rhombohedral CaSeTeZn (R3m) by PET-MAD-S 1.6 (machine-learned potential) -> elastic stiffness coefficient c11 18.08 GPa, elastic stiffness coefficient c12 93.58 GPa, elastic stiffness coefficient c13 30.03 GPa, elastic stiffness coefficient c33 88.57 GPa, elastic stiffness coefficient c44 -27.29 GPa